1. Al7GaN8 (Cm), Ru replacing Ga (Ru_Ga), alloy with ordered site occupancies: hybrid DFT (HSE06) distance from the Ru atom to its nearest neighbour, N (charge -1) 2.08 Å, displacement of the Ru atom from the lattice site (charge -1) 0.18 Å, distance from the Ru atom to its nearest neighbour, N (charge -2) 2.14 Å, displacement of the Ru atom from the lattice site (charge -2) 0.23 Å